Computed values

Task: estimate the r2SCAN result for Sr2TaWO6 (space group I4/m).
Answer: formation energy -2.9 eV per atom

Q: What does r²SCAN+rVV10 give for trigonal Sc3AsO6 (space group P3, no. 143)?
A: The formation energy is -3.2 eV per atom.

Task: estimate the r2SCAN result for tetragonal FeSe (space group I-4m2, no. 119).
Answer: density 4.99 g/cm³ and cohesive energy 3.88 eV/atom
As measured, FeSe (P4/nmm) has a density of 6.7 g/cm³ (300 K) and a cohesive energy of 707 kJ/mol (heats of formation).

Task: estimate the r2SCAN result for hexagonal Pd3Tl (space group P63/mmc, no. 194).
Answer: bulk modulus 146 GPa